formula, space group, case, observed, method, remark, result
InN, -, "Na_In, 1 in 24", "undoped InN (wurtzite, P63mc): band gap 0.7 eV (298 K, approximate)", r²SCANh, -, calculated widest gap near the Fermi level 0.423 eV; calculated gap between filled and empty levels 0.423 eV; net spin moment of the cell 2 μB; largest spin moment on one atom 0.504 μB
BiLiSrTe3, P2_1/m, -, -, DFT-LDA, doubtful: it includes the strain energy of another functional's geometry, formation energy -0.87 eV/atom
Mg4Zn3, P6_3/m, "(0001) facet, 4.6 Å film", -, HSE, "doubtful: the k-mesh, or the interpolation on it, may be too coarse", density of states within about 0.2 eV of the Fermi level 0.240 states/eV per atom
O2Se3Y4, C2/m, "Te_Se (6-fold site), 1 in 9", -, SCAN+rVV10, -, density of states within about 0.4 eV of the Fermi level 0.321 states/eV per atom
Co2Mn4Pd3, C2/m, -, -, optB88-vdW, -, net magnetic moment 1.81 μB/atom
AuHf2Pt, -, "thin film exposing the (001) face, about 13 Å thick (on the ordered crystal's own axes), with Zr for the outermost Hf", -, v2-sregTM, -, density of states within about 0.2 eV of the Fermi level 0.722 states/eV per atom
Ra2AsI, R-3m, -, -, r²SCAN+D3(BJ)-ATM, -, mean electron effective mass 0.46 m_e
BaIn3Pt, P4/nmm, "(100) facet, 7.2 Å film", -, r²SCAN, -, mean distance to the nearest neighbour 2.917 Å; distance between the film's outermost nuclei 5.420 Å; shortest distance between two atoms 2.647 Å
Mo3Ta5, P4/mmm, "(110) facet, 9.1 Å film", -, r²SCAN, -, density of states within about 0.2 eV of the Fermi level 0.771 states/eV per atom
IO6PbSc, P312, "(11-20) facet, 10.7 Å film", -, mBEEF, -, ionization energy 7.54 eV
AsNiO4, I4_1md, -, -, GAM, doubtful: it includes the strain energy of another functional's geometry, formation energy -0.66 eV/atom
Pd2Si2Sr, -, "thin film exposing the (100) face, about 8 Å thick", -, vdW-DF-cx, -, work function 3.50 eV
Ta2VW3, P4/mmm, -, -, HSE, -, density of states within about 0.2 eV of the Fermi level 0.681 states/eV per atom
As3Ga3InP, R3m, -, -, r²SCAN, -, volume 23.5 Å³/atom
La2SnY, P4/mmm, "Pb_Sn, 25% Pb", -, GGA-PBEsol, -, density of states within about 0.4 eV of the Fermi level 1.192 states/eV per atom
Y2Pd2Au, P4/mbm, "(100) surface, 7.4 Å film", -, rMS-RPBEl, -, work function 3.05 eV
Al5In3Pt6Si, R3, -, -, r²SCAN+SOC, -, volume 17.1 Å³/atom
C2MoU, Pnma, "(001) facet, 5.5 Å film", -, r²SCAN, -, work function 4.81 eV
CdHg3S2Te2, Amm2, "neutral V_Te (next to 4 Hg), 32-atom cell", -, GGA-PBEsol, -, calculated widest gap near the Fermi level 0.411 eV; calculated gap between filled and empty levels 0.411 eV
ScNbO4, C2/m, -, -, MACE-MPA-0 (machine-learned potential), -, shear modulus (Hill average) 49.51 GPa; Young's modulus (Hill average) 132.7 GPa; Poisson's ratio (Hill average) 0.340; longitudinal speed of sound in a polycrystal 7.214 km/s; transverse speed of sound in a polycrystal 3.552 km/s; elastic Debye temperature 489.9 K
F8Zn2Zr, C2/m, "(001) facet, 8.5 Å film", -, r²SCAN, -, electron affinity 3.05 eV
AgIn2Nb, P4/mmm, "neutral V_Ag, 32-atom cell", -, r²SCAN, -, density of states within about 0.4 eV of the Fermi level 0.331 states/eV per atom
KAgSe, P4/nmm, "(100) surface, 8.9 Å film", -, r²SCAN+D3(BJ)-ATM, -, ionization energy 3.52 eV
Se2Ta2Te, Pm, -, -, optB88-vdW, -, density of states within about 0.4 eV of the Fermi level 0.402 states/eV per atom